First-principles data

When a nanosheet of AmOBr (under an in-plane biaxial strain of +0.75%) is calculated with TM (remark: doubtful), the theoretical band gap is 0.00 eV.